Calculated properties

| Crystal | Case | Method | Remark | Result |
|---|---|---|---|---|
| otherwise clean Ge(001)-2×1 | reaction CH2CH(CH3)2* → H* + CH2C(CH3)2(g) (β-hydride elimination; the group's β H atom goes to a surface Ge atom that is two bonds from its site) at the two atoms of one dimer (Ge-CH2CH(CH3)2 and Ge-H), 2.56 nm² cell | r²SCAN+rVV10 | not checked against measurements | barrier height 1.38 eV; ΔE‡_rev (adsorbed products) 0.61 eV; overall activation energy, largest rise from any state to a later one, with desorption included 1.79 eV |
| low-cristobalite SiO₂(101) carrying 4.9 single (Q³) SiOH groups per 100 Å² | reaction O-Ti(C5Me5)(OMe)2* + H2O → O-Ti(C5Me5)(OH)(OMe)* + MeOH (co-reactant's ligand exchange; following O-H* + Ti(C5Me5)(OMe)3 → O-Ti(C5Me5)(OMe)2* + MeOH; the grafted Ti is bonded to one O of the surface), A_cell = 1.63 nm² | HSE06-D3(BJ)//r²SCAN+rVV10 with a ωB97M-V cluster correction | r2SCAN+rVV10 missed its lab check on barriers | Ea (from the adsorbed state) 0.86 eV; ETS relative to the separated reactants 0.17 eV; ΔE‡_rev (adsorbed products → TS) 0.13 eV; overall activation energy (maximum energy increase from any state to any later state, including desorption) 0.86 eV |
| H-covered Si(110) surface, apart from the reacting sites | reaction F* + H* → HF(g) (recombinative desorption) at two top atoms that face each other across a trough (Si-F and Si-H), in-plane supercell area 1.25 nm² | RPBE//r²SCAN+rVV10 | r2SCAN+rVV10 missed its lab check on barriers; a spin crossing wasn't calculated; no saddle was found | barrier height 2.89 eV; overall activation energy, largest rise from any state to a later one, with desorption included 3.03 eV |
| β-Si₃N₄(0001) terminated with 6.0 NH₂/nm² and 6.0 NH/nm² | etch step (*N)SiF3 + HF(g) + HF(g) → *NH + HF(g) + SiF4(g) (HF breaking the last Si-N back bond, with a second HF as the proton's relay; once the site has reacted with 2 HF; the site also has a dative bond), 1.50 nm² slab cell | HSE06-D3(BJ)//r²SCAN+rVV10 | r2SCAN+rVV10 missed its lab check on barriers; a higher saddle may lie on the way; a lower path may exist; other bonds change too; the reference surface relaxed to a lower form; the saddle covers only a later part of the step | intrinsic activation energy (relative to the adsorbed reactant) 2.16 eV |
| otherwise bare InN(112̄0) | reaction NH3(g) + Cl* → NH2* + HCl(g) (exchange with a surface group; the molecule's H atom bonds to the surface group's Cl atom, and the rest of the molecule stays on the surface) at a surface In atom, H* on an N next to the site, 1.40 nm² cell | HSE06-D3(BJ)//r²SCAN+rVV10 | not checked against measurements; no saddle was found; the reference surface relaxed to a lower form; the surface rearranged as it relaxed | activation barrier from the adsorbed state 3.18 eV |